Calculated properties

[a mean-field microkinetic model on optB88-vdW//rev-vdW-DF2 (worse than guessing on published processes)] Ru(dmbd)(CO)3/N2O thermal ALD process for Ru on Ru(0001), doses: 10 Pa for 2 s then 100 Pa for 10 s, with 5 s purges, dmbd: 2,3-dimethylbutadiene (remark: this model missed its lab check; the model has no sink for the precursor's carbon, so any that stays limits growth; self-limited growth): net growth per cycle of ruthenium at a deposition temperature of 400 °C = 3.6 atoms/nm²
[B3LYP-D4/C-PCM] second transition state (TS2) in the mechanism by which HCl cleaves the Ti–O bond of TiF3-OTi(OH)3 (a cluster representing TiO2) in water, 3 further explicit waters, etchant at 1 mol/L, its parts already together, a path on which the metal first binds the new group; at this point: H transfer: Ti–O distance to the leaving group = 1.980 Å, imaginary frequency (absolute value) = 727 1/cm
[HSE06 on r2SCAN+rVV10 geometries] antipolar Pbca phase of ZrO2 with Ba substituted on 3.12% of the cation sites and 1.56% of the O sites vacant for charge compensation, clamped to the polar phase's (111) plane at -1% biaxial strain, in its own lowest orientation, one quasi-random Zr31BaO63 cell (remark: not checked against measurements): theoretical band-gap energy (counting any defect levels) = 5.34 eV
[optB88-vdW//rev-vdW-DF2] COOH(ads) → CO(ads) + OH(ads) on mixed-terminated (Al/Ir) IrAl(110) (remark: the same calculation in rev-vdW-DF2 missed its lab check): intrinsic activation energy of the surface step, from the adsorbed reactant = 0.78 eV